First-principles data

We ran r²SCAN on r²SCAN+rVV10 geometries on a C atom (bonded to H, 2 C and Mg, and to Ru of the surface) of intact adsorbed MgCp2 on 0.25 ML O(hcp)/Ru(0001)-(2×2) (at a coverage of 0.99/nm²) (remark: partly dissociated, with a bond stretched by over 18%) and found that its ground-state QTAIM charge of C is -0.27 e, its Bader charge on core-ionised C, counting the hole's positive charge is -1.29 e and its extra electrons in the adsorbate's Bader volumes with the core hole relative to the ground state (overestimate of charge transfer) is 0.51. When trimolybdenum silicide (space group Pm3̄n) (0.2 at.% Si-rich) is calculated with RPBE + dilute-defect thermodynamics (remark: the same calculation in r2SCAN missed its lab check on diffusion in compounds), the Q_eff (E_f + E_m) for diffusion via Mo vacancies at 300 °C is 2.68 eV, the Q_eff (E_f + E_m) for diffusion via Si vacancies at 300 °C is 8.25 eV, the Arrhenius activation energy of Mo antisite-vacancy pair diffusion at 300 °C, including defect formation and migration is 11.09 eV, the Arrhenius activation energy of Si antisite-vacancy pair diffusion at 300 °C, including defect formation and migration is 2.74 eV, the Q_2V,eff at 300 °C (E_f,2V + E_m,2V) is 7.41 eV and the Q_eff (300 °C, Mo interstitial, formation + migration) is 8.19 eV. When C in place of one Ti atom 4.2 Å below the Si-terminated C49-TiSi2(021) surface (axes a < c < b, C relaxes off the site) is calculated with rev-vdW-DF2 (remark: this method missed its lab check on pure metals; the real surface would probably be partly covered by its own adatoms), the E_sub (C from CH₄(g) − 2 H₂(g), Ti to Ti(s)) is 5.37 eV and the segregation energy ΔE_seg referenced to a like site 4.5 Å beneath the surface (negative values favour this site) is -0.14 eV. When the gas-phase dissociative electron attachment e⁻ + Ti(NHMe)(OMe)3 → Ti(OMe)3⁻ + NHMe is calculated with B2GP-PLYP-D3(BJ)//ωB97X-D3(BJ) (remark: not checked against measurements), the 0 K thermochemical threshold energy is 3.32 eV.